Calculated properties

| formula | space group | case | lab value | method | remark | result |
|---|---|---|---|---|---|---|
| barium scandium gold selenide (BaScAuSe$_3$) | P2$_1$/m | neutral barium vacancy ($\mathrm{V_{Ba}}$), supercell of 24 atoms | - | HSE06 hybrid DFT | - | theoretical max. energy gap near E$_F$ 0.241 eV; theoretical energy of the lowest unoccupied state relative to the highest occupied state 0.000 eV |
| NbIr$_2$Rh intermetallic | P4/mmm | - | - | HSE06 hybrid DFT | - | electronic density of states near the Fermi level (within about 0.4 eV) 0.301 states/eV per atom |
| bixbyite In$_2$O$_3$ | Ia-3 | indium-site germanium ($\mathrm{Ge_{In}}$) (site 1 of 2), 1 out of 16 | undoped In2O3 (cubic, Ia-3): band gap = 2.8 eV | HSE06 hybrid DFT | - | theoretical max. energy gap near E$_F$ 2.326 eV; theoretical energy of the lowest unoccupied state relative to the highest occupied state 0.000 eV |
| hafnium platinum germanide (Hf$_2$PtGe$_2$) | C2/m | - | - | r2SCAN meta-GGA | - | smallest interatomic separation 2.455 Å |
| cadmium mercury telluride (CdHg$_5$Te$_6$) | P1 | neutral hydrogen in an interstitial position ($\mathrm{H_{i}}$), 24-atom cell, μ$_i$ = μ$_i$(pure element) | - | DFT (PBEsol) | - | formation energy E$_f$ 1.1 eV |
| Al$_2$As$_6$In$_5$P | Imm2 | neutral arsenic vacancy ($\mathrm{V_{As}}$) (site 1 of 6), 28-atom cell, μ$_i$ = μ$_i$(pure element) | - | HSE06 hybrid DFT | doubtful: it includes the strain energy of another functional's geometry | formation energy E$_f$ 4.1 eV |
| Ti2VSi2Ge | Cmmm | - | - | PET-OMat-S (machine-learned potential) | - | lowest zone-center optical phonon frequency (negative if imaginary) -34.05 cm-1 |
| zirconium palladium platinum germanide (Zr$_4$PdPt$_3$Ge$_4$) | Pm | - | - | optB88-vdW | doubtful: it includes the strain energy of another functional's geometry | formation enthalpy -0.9 eV/atom |
| GeSiCSn | Pmm2 | - | - | DFT (PBEsol) | - | mean atomic volume 18 Å³/atom |
| La$_3$Zn$_2$Ga intermetallic | P4/mmm | zinc-site lithium ($\mathrm{Li_{Zn}}$), 1 out of 8 | - | HSE06 hybrid DFT | - | electronic density of states near the Fermi level (within about 0.4 eV) 0.736 states/eV per atom |
| La2Au3Cu | Pmm2 | neutral La-on-Au antisite (next to 3 Au), 24-atom cell, from the pure elements | - | optB88-vdW | doubtful: it includes the strain energy of another functional's geometry | formation energy E$_f$ 1.9 eV |
| NiCu$_2$Zn$_3$ intermetallic | P-3m1 | copper-site silver ($\mathrm{Ag_{Cu}}$) (site 3 of 3), 1 out of 12 | - | r2SCAN meta-GGA | - | substitution energy 0.5 eV |
| Hf2ZrTaFe8 | P3m1 | - | - | PBEsol+DMFT | - | maximum PM-phase persistent d-shell moment 0.927 Bohr magnetons; largest unscreened (instantaneous) d-shell local moment 2.034 Bohr magnetons |
| gadolinium bismuth oxide (GdBiO$_4$) | P2$_1$/c | (001) surface, film thickness 11.6 Å | - | BEEF-vdW | - | largest local magnetic moment (spin contribution) 6.757 Bohr magnetons |
| indium selenide (In$_3$Se$_4$) | R-3m | indium-site copper ($\mathrm{Cu_{In}}$) (6-fold site), 1 out of 12 | - | r2SCAN+rVV10 | doubtful | electronic density of states near the Fermi level (within about 0.4 eV) 0.131 states/eV per atom |
| MoIr$_3$ intermetallic | P6$_3$/mmc | (10-10) surface, film thickness 14.2 Å | - | N12 | doubtful: it includes the strain energy of another functional's geometry | E$_{surf}$ 3.2 J/m2 |
| La6RhZn2 | P-62m | neutral Zn interstitial, 27-atom cell | - | r2SCAN meta-GGA | - | maximum host-atom displacement Δr$_{max}$ 1.167 Å |
| Pd$_3$Cu$_5$ intermetallic | Cmmm | neutral oxygen in an interstitial position ($\mathrm{O_{i}}$), supercell of 32 atoms | - | r2SCAN meta-GGA | - | electronic density of states near the Fermi level (within about 0.4 eV) 0.460 states/eV per atom |
| AuInSn | F-43m | - | - | PET-OMat-S (machine-learned potential) | - | incompressibility 51 GPa |
| Mg3Cd2HgS6 | Cm | - | - | DFT-LDA | - | theoretical max. energy gap near E$_F$ 1.347 eV; theoretical energy of the lowest unoccupied state relative to the highest occupied state 1.347 eV |
| half-Heusler CoSnTa | F-43m | tantalum-site titanium ($\mathrm{Ti_{Ta}}$), 1 out of 8 | - | SOGGA | doubtful | total magnetization of the cell 0.259 Bohr magnetons; largest local magnetic moment (spin contribution) 0.037 Bohr magnetons |
| Rh4NiIn5 | P4/mmm | (110) surface, 4.4 Å film | - | DFT (PBEsol) | - | WF 4.6 eV |
| AuK$_5$O$_2$Te | P4/mmm | neutral tellurium vacancy ($\mathrm{V_{Te}}$), supercell of 36 atoms | - | HSE06 hybrid DFT | - | theoretical max. energy gap near E$_F$ 1.830 eV; theoretical energy of the lowest unoccupied state relative to the highest occupied state 0.212 eV |
| B$_2$S$_5$Sr$_2$ | P1 | strontium-site potassium ($\mathrm{K_{Sr}}$) (8-fold site), 1 out of 8 | - | HSE06 hybrid DFT | - | lattice parameter a 5.758 Å; cell length b 6.150 Å; unit-cell parameter c 7.873 Å; doped-site bond distance d$_{avg}$, averaged over the 8 nearest neighbours 3.209 Å; change in average atomic volume 0.412 % |